Computed values

orthorhombic dititanium oxide (Ti2O) [Pnnm] by r²SCAN → room-temperature resistivity 25.4 μΩ-cm